r2SCAN run on β-Ga2O3 [C2/m], Ca on Ga's site next to Li on Ga's site, charge -1, on the Ga site with 4 O at 1.84 to 1.87 Å and the Ga site with 6 O at 1.94 to 2.07 Å, atom: Li with 4 O at 1.79 to 1.92 Å, part of the defect finished: Li Bader charge q (ground state) = 0.84 e
RPBE at r²SCAN's lattice run on monoclinic zirconium dioxide [P21/c, monoclinic], Be_Zr, charge -2, C1 symmetry, local vibrational mode: the highest of 2 (remark: its lab check passed, but had no case like this) finished: harmonic wavenumber ν̃ = 991 1/cm
r²SCAN+rVV10 run on initially clean anatase TiO2(001) after adsorption of 1.6 HBr/nm², in-plane supercell area: 1.28 nm2 (remark: a rebuilt layer, which a real surface needn't reach; from a provisional projection; the starting surface has a lower form) finished: mean H-O ICOHP for added H bonded to 1 O = -9.24 eV, ICOBI-derived mean bond order of H–O bonds formed by added H having 1 O in the first coordination shell = 0.74
LAK on r²SCAN geometries run on amorphous phase of In-Ga-Zn-O with 3:2:1 cation stoichiometry, O atom (bonded to 1 In and 2 Ga; 3.91 Å from the defect) at interstitial H (charge -1; as a hydroxyl; nearest metals Ga at 2.4 Å, In at 2.7 Å, Ga at 2.8 Å, Ga at 3.0 Å and Ga at 3.0 Å) (remark: such values missed their lab check; a learned potential made the glass; metals trap two of the electrons, and in HSE06 such forms are almost never as stable as charge +1) finished: C_Q(¹⁷O) = 2.31 MHz
HSE06 run on rhombohedral LAO [R-3c, rhombohedral], Fe_Al, ground-state configuration in each charge state (remark: rough, as the host's stress is far from linear; not checked against measurements) finished: relaxation volume of the defect with charge 0 = 6.7 Å^3
RPBE//rev-vdW-DF2 run on elementary step Ru(C2H5)Cl(CO)3* + H* → RuCl(CO)3* + C2H6* on Al/Ru-terminated RuAl(110) (remark: a ligand is bound by another atom than usual) finished: energy barrier measured from the isolated adsorbed reactants = 1.85 eV
PBEsol + Kubo-Greenwood run on cobalt disilicide [Fm-3m, cubic], randomly distributed substitutional Pt on Co sites, 12.1 defects per 100 lattice sites, i.e. 36% of the Co sublattice, static lattice, directionally averaged (remark: the extrapolation to zero broadening is over 20% unsure) finished: residual resistivity ρ0 = 13.3 μΩ·cm, residual electrical resistivity normalized by defect concentration = 1.1 μΩ cm per % of sites
HSE06 run on interface between SiO2 and Si(001) in model 3, Si dangling bond (backed by three Si, a centre of the Pb family) with added O near the interface, 0.9 angstroms inside the silicon from interface 1 (remark: one site in one model; one charge is only metastable; a lower structure may be missing; the passivant also bonds to other atoms; includes a wider rearrangement of the stack; its rebonding leaves an atom further out short of a bond; this method missed its lab check) finished: 0/-1 trap level above the silicon valence band edge = 1.14 eV
PBEsol ΔSCF on r²SCAN+rVV10 geometries run on amorphous Si3N4 with 4.3 F and 4.3 NH per nm², surface N atom (bonded to H and 2 Si, and to Hf of the adsorbate; 0.8 Å below the adsorbate-free surface's top heavy atom) beside intact adsorbed HfCl4, coverage 0.86 per nm² (remark: its lab check passed, but had no case like this; one small patch, and a learned potential made the glass; the surface is metastable, as it has a lower form) finished: BE(N 1s) relative to E_vac of the surface prior to adsorption (single-line experimental calibration) = 403.49 eV, N 1s binding energy shift relative to the substrate peak = 0.56 eV
r²SCAN on HSE06 geometries run on wurtzite gallium(III) nitride [P63mc, hexagonal], Mg_Ga-Mn_Ga, charge 0, spin 3/2, about Cs symmetry, nucleus: Ga with 4 N at 1.94 to 1.98 Å, 3.18 Å from the atom with the most spin, mean of 2 alike finished: ⁶⁹Ga nuclear quadrupole coupling eQV_zz/h = 11.0 MHz, N↑ − N↓ in the atom's Voronoi cell = 0.014 electrons
HSE06+D3(BJ)//r²SCAN+rVV10 run on 4-atom Mg cluster on α-cristobalite SiO2(101) at 4.9 F nm⁻², lowest-energy geometry found, no chemical reaction with the support (remark: the same calculation in r2SCAN+rVV10 missed its lab check) finished: per-atom dissociation energy of the supported cluster into isolated adatoms = 0.22 eV, mean adsorption energy per atom relative to free atoms (positive = exothermic) = 0.48 eV, splitting energy into 2-atom + 2-atom adsorbed clusters = 0.61 eV
LAK on r²SCAN geometries run on amorphous oxide of In and Ga in the atomic ratio 1:5, Ga atom (bonded to 5 O; 3.07 Å from the defect) at interstitial H (charge -1; as a hydroxyl; nearest metals Ga at 2.2 Å, In at 2.6 Å, Ga at 2.8 Å, Ga at 2.8 Å and Ga at 3.1 Å) (remark: such values missed their lab check; a learned potential made the glass; metals trap two of the electrons, and in HSE06 such forms are almost never as stable as charge +1; includes a lasting rearrangement of the glass) finished: C_Q(⁷¹Ga) = 14.4 MHz
PBE0-D3(BJ)/SMD//B3LYP-D4 run on reaction of HCl with Sn(OH)–OSnOH (model compound for SnO) that cleaves the Sn–O linkage in aqueous solution, 3 extra explicit H2O, [preassociated etchant] = 1 M, via initial coordination of the entering group to the metal (remark: this method missed its lab check; the change with temperature is unreliable; rough, as its top isn't a saddle; the metal has fewer neighbors than in many solids, so may react far more easily than its film; the metal may hold too few waters; ωB97M-V's barriers on metals are below measured ones; forms with a further bridge, which can be much lower, were left out) finished: lg(k/s⁻¹) per bond from Eyring theory at 80 °C and c(preassociated etchant) = 1 mol/L = 9.5
r²SCAN+rVV10 run on H/Si(100)-(2×1) at 1 ML coverage (one H on each dimerized Si), band of the bend of CH bonded to two C and Ru (mixed with the C-C stretch of CH bonded to two C and Ru; wag of CH2 bonded to two C; the highest in wavenumber of 5 such; one mode per cell) at the reacting site after the step Si-H* + Ru(EtCp)(dmpd) → Si-Ru(EtCp)* + Hdmpd (dmpd = 2,4-dimethylpentadienyl), slab model with a cell area of 1.2 nm² (remark: the product may have lower forms) finished: contrib. of named motion to band = 34 %
r²SCAN on HSE06 geometries run on alpha-Al2O3 [R-3c], Be on Al's site, charge +2, spin 3/2, about C3 symmetry, nucleus: Al with 6 O at 1.85 to 1.97 Å, 1.92 Å from the atom with the most spin, mean of 3 alike finished: N↑ − N↓ in the atom's Voronoi cell = -0.006 electrons
HSE06 on r²SCAN geometries run on amorphous phase of In-Ga-Zn-O with 1:3:2 cation stoichiometry, O atom (bonded to 1 Ga and 3 Zn; 3.55 Å from the defect) at interstitial H (charge +1; as a hydroxyl; nearest metals Zn at 2.3 Å, Ga at 2.3 Å, Zn at 2.8 Å, Ga at 2.9 Å and Ga at 3.0 Å) (remark: such values missed their lab check; a learned potential made the glass; includes a lasting rearrangement of the glass) finished: C_Q(¹⁷O) = 2.82 MHz
HSE06 ΔSCF on r²SCAN+rVV10 geometries run on fluorinated monoclinic HfO2(001) with 7.6 × 10¹⁴ bridging F atoms/cm², C atom (bonded to 3 H and C) of intact adsorbed acetic acid, coverage = 0.95/nm2 (remark: its lab check passed, but had no case like this; one of several forms of this termination; the surface is metastable, as it has a lower form) finished: BE(C 1s) relative to E_vac of the surface prior to adsorption (single-line experimental calibration) = 291.61 eV
HSE06//r²SCAN+rVV10 run on initially bare Si0.5Ge0.5(100), with buckled dimers (p(2×2)), after adsorbing 4.9 Cl per nm², removal of one surface atom as GeCl(g), 1.23 nm² cell (remark: not checked against measurements; an upper bound; one random arrangement of the alloy) finished: minimum removal energy over the sites sampled, any ligands coming from the surface = 4.73 eV
HSE06 run on zinc-blende GaAs [F-43m], Te on As's site next to a vacancy of Ga, charge 0, spin 1, about C3v symmetry, nucleus: Te with 3 Ga at 2.64 Å, part of the defect, 3.68 Å from the atom with the most spin (remark: the ground state is unsure; probably depends on the cell's size; rough, as it's sensitive to the k-mesh; the isotropic part lacks core polarization; in a test radical the isotropic part was over 25% off the all-electron value) finished: smallest-magnitude principal value of the ¹²⁵Te hyperfine tensor = 39.3 MHz, ¹²⁵Te Ayy (principal hyperfine value intermediate in magnitude) = 39.3 MHz, ¹²⁵Te Azz (principal hyperfine value of largest magnitude) = 48.3 MHz
DLPNO-CCSD(T)/CBS//B3LYP-D4 plus ωB97M-V/SMD solvation run on reaction of H3PO4 with Si(OSiH3)F2–OSiH3 (model compound for SiO2) that cleaves the Si–O linkage in aqueous solution, 3 additional explicit water molecules, 1 M etchant, associative mechanism (remark: this method missed its lab check) finished: free-energy difference at 25 °C (first intermediate, an adduct, minus separated reactants) = 44.9 kJ mol⁻¹, ΔG of TS2 vs. separated reactants (H transfer, 25 °C) = 66.9 kJ mol⁻¹, Gibbs free energy change for forming the third intermediate (adduct) from the isolated reactants at 25 °C = 67.6 kJ mol⁻¹
G0W0@ωB97X-D3(BJ)//ωB97X-D3(BJ) run on gaseous Ni(CO)2(PF3), name: dicarbonyl(trifluorophosphine)nickel (remark: not checked against measurements) finished: vertical ionization energy from occupied level 7 (counted from the HOMO, degenerate levels as one) = 16.3 eV, vertical ionization energy from occupied level 8 (counted from the HOMO, degenerate levels as one) = 16.3 eV, vertical ionization energy from occupied level 9 (counted from the HOMO, degenerate levels as one) = 16.3 eV, vertical ionization energy from occupied level 10 (counted from the HOMO, degenerate levels as one) = 17.5 eV, vertical ionization energy from occupied level 11 (counted from the HOMO, degenerate levels as one) = 18.7 eV, vertical ionization energy from occupied level 12 (counted from the HOMO, degenerate levels as one) = 19.3 eV
r2SCAN run on amorphous phase of In-Ga-Zn-O with 2:1:3 cation stoichiometry, O atom (bonded to 1 In and 3 Zn; to 1 In and 2 Zn without the defect; 2.76 Å from the defect) at interstitial H (charge -1; as H on metal; nearest metals Zn at 1.6 Å, In at 1.9 Å, In at 3.1 Å, In at 3.3 Å and Zn at 3.5 Å) (remark: not checked against measurements; a learned potential made the glass; usually not the lowest form at this charge; without the cell's charged background, about 0.2 eV higher per unit of positive charge; with the core hole its sign may differ) finished: O 1s BE shift (initial state only) vs. mean O BE of the defect-free film = 0.11 eV, O 1s binding energy shift in the initial-state approximation, relative to the same atom without the defect = 0.20 eV
r²SCAN with semicore states run on amorphous In2O3, In atom (bonded to 6 O at 2.11 to 2.59 Å), defect-free, quenched sample 5 (remark: such values missed their lab check, which had only other elements; a learned potential made the glass) finished: ¹¹⁵In nuclear quadrupole coupling constant (C_Q) = -237 MHz
RPBE//r²SCAN+rVV10 run on molybdenum (100) surface, bare before adsorption, with 5.1 × 10¹⁴ Br atoms/cm² adsorbed, in-plane supercell area: 0.79 nm2 (remark: r2SCAN+rVV10 missed its lab check on level shifts; r2SCAN+rVV10's magnetism here may be an artefact) finished: E_vac − EF = 4.37 eV, work function change relative to the unmodified surface = 0.46 eV
harmonic transition-state theory on r²SCAN+rVV10//rev-vdW-DF2 run on fragmentation of surface-bound AlCp(CH3CH(CH2)CH3)2 into Al(CH3CH(CH2)CH3)2 and cyclopentadienyl adsorbates on the aluminum/iridium-terminated (110) facet of IrAl (remark: the same calculation in rev-vdW-DF2 missed its lab check on barriers; an adsorbate's ring lies on the surface, and has nearly left its metal) finished: log10 of the forward rate coefficient in s⁻¹ at 200 °C = 8.6, log10 of the forward rate coefficient in s⁻¹ at 300 °C = 9.5, log10 of the forward rate coefficient in s⁻¹ at 400 °C = 10.1
r2SCAN run on P-substituted GaN (P63mc, N-site dopant fraction 1.39%, dopant density 6.1×10²⁰ cm⁻³), neutral dopants in a periodic supercell, lattice constants fixed at the undoped r2SCAN values, 3m site symmetry (remark: not checked against measurements) finished: average P nearest-neighbor distance = 2.199 angstrom, distance from P to its closest neighboring atom = 2.196 angstrom, d_max(P–NN) = 2.209 angstrom, P offset from the regular lattice position = 0.02 angstrom, mean bond distance between the atom to be replaced and its first neighbours in the perfect host crystal = 1.948 angstrom
r²SCAN+rVV10 run on otherwise uncovered (110) surface of InP, reaction CH3* + H* → CH4(g) (recombinative desorption) at two bonded surface atoms (In-CH3 and P-H), 1.47 nm² simulation cell (remark: this method missed its lab check on barriers; a higher saddle may lie on the way) finished: activation energy Ea = 1.76 eV, energy barrier of the reverse surface reaction, from adsorbed products = 2.08 eV
DD-RSH-CAM run on tellurantimony (antimony(III) telluride), K_Sb (remark: a further charge may be stable; this method missed its lab check) finished: max. stable charge state q = 0.00 e, q_min (lowest stable charge state) = -2 e
HSE06-D3(BJ)//r²SCAN+rVV10 run on clean AlN(10-10) surface, reaction CBr4(g) → CBr3* + Br* (dissociative adsorption; CBr3 goes to the Al atom and Br to the N atom) at two bonded surface atoms (bare Al and bare N), computational cell spanning 1.23 nm^2 (remark: its k-points omit Γ, so the gap may be too wide) finished: calculated band gap of the thin slab before the reaction step (surface states included) = 4.17 eV, energy of the slab's highest occupied state with respect to vacuum prior to reaction = -6.33 eV, lowest unoccupied orbital energy of the unreacted slab on the vacuum scale = -2.16 eV
binary-encounter-Bethe (BEB) theory on G0W0 levels//ωB97X-D3(BJ) run on gaseous ZnMe2(NH3), name: amminedimethylzinc (remark: not checked against measurements) finished: electron-impact total ionization cross section (TICS) at 70 eV = 13.3 Å², electron-impact total ionization cross section (TICS) at 100 eV = 13.2 Å², electron-impact total ionization cross section (TICS) at 200 eV = 10.9 Å², electron-impact total ionization cross section (TICS) at 500 eV = 6.83 Å², electron-impact total ionization cross section (TICS) at 1000 eV = 4.30 Å²
ωB97M-V/SMD//B3LYP-D4 run on wet-etch step in which HF and H3O⁺ in water jointly break the Al-N bond of the AlN cluster model Al(NH2)2(NH3)-NHAl(NH2)2(NH3), 3 extra explicit H2O, [preassociated etchant] = 1 M, via initial coordination of the entering group to the metal (remark: this method missed its lab check; the change with temperature is unreliable; the metal has fewer neighbors than in many solids, so may react far more easily than its film; the metal may hold too few waters; ωB97M-V's barriers on metals are below measured ones; forms with a further bridge, which can be much lower, were left out) finished: ΔG‡(80 °C, largest rise from reactants or any earlier minimum) = 73.3 kJ mol⁻¹, lg(k/s⁻¹) per bond from Eyring theory at 80 °C and c(preassociated etchant) = 1 mol/L = 2.0
rev-vdW-DF2 run on reaction (CH3)2NNH2* → N(CH3)2* + NH2* on Ru(0001) precovered with 1.3 dmpd per nm², 1.59 nm² cell, dmpd: 2,4-dimethylpentadienyl finished: breaking N–N bond length in the transition state = 1.86 angstrom, ν_imag of the transition state (magnitude, slab frozen) = 399 1/cm, net QTAIM charge on the adsorbate in the transition state = -0.13 e, zero-point energy correction to the forward activation energy = -0.09 eV